Simulation summary

LiTiPd6 (Fm-3m) / DFT (r2SCAN) / volumetric mass density: 9.89 g/cm³ / E_compound − E_competing phases: 38 meV atom⁻¹ / E_coh per atom: 4.30 eV atom⁻¹ / density of states at the Fermi level: 0.95 per eV per atom